DFT results

At the rev-vdW-DF2 level, Al(N(CH3)2)Cp adsorbed on Al/Cu-terminated θ-CuAl2(101) shows a nearest-neighbour Al_ads–Cu_surf distance of 2.32 Å, a minimum Al(ads)-Al(surf) bond distance of 2.88 Å, a nearest-neighbour N_ads–Al_surf distance of 2.00 Å, an aluminum–nitrogen bond length in the adsorbate of 2.00 Å, a longest C–N bond in the adsorbed species of 1.49 Å and a longest C–C bond in the adsorbed species of 1.46 Å.
According to r²SCAN+rVV10, triethylaluminium on clean Cu(100) (intact molecule, surface coverage 0.99 nm^-2) has a shortest interfacial Al-Cu bond, adsorbate Al to substrate Cu of 2.47 Å, a shortest interfacial C-Cu bond, adsorbate C to substrate Cu of 2.18 Å, a largest Δr(Al–C) upon adsorption of 0.189 Å and a largest Δr(C–H) upon adsorption of 0.013 Å.